crystal; symmetry; case; theory; remark; result
monoclinic InGaZnO4; #10; O interstitial next to Al on the Ga site, cation-ordered structure, total magnetic moment 1 μB for q = -1 and 0 μB for q = -2, metastable configuration at q = -2; HISS; "one charge is never the lowest (negative U); the pair isn't bound at some charges; one vibration describes it poorly; such values missed their lab check"; "Huang–Rhys factor S for relaxation in charge state -1 from the geometry of charge state -2 63; ħΩ (charge -1, -1/-2 configuration coordinate) 22 meV; Huang–Rhys factor S for relaxation in charge state -2 from the geometry of charge state -1 57; ħΩ (charge -2, -1/-2 configuration coordinate) 35 meV; FWHM at 0 K of the luminescence from hole capture by a centre of charge -2 0.38 eV"
alpha-quartz SiO2; P3221; S on O's site next to interstitial H, net spin 0 μB at charge +1 and 1 μB at charge 0, in a metastable form at charge 0; HSE06; "one charge is never the lowest (negative U); one vibration describes it poorly; such values missed their lab check"; "Huang–Rhys factor S for relaxation in charge state +1 from the geometry of charge state 0 51; ħΩ (charge +1, +1/0 configuration coordinate) 84 meV; ħΩ (charge 0, +1/0 configuration coordinate) 49 meV; FWHM at 0 K of the luminescence from hole capture by a centre of charge 0 0.95 eV"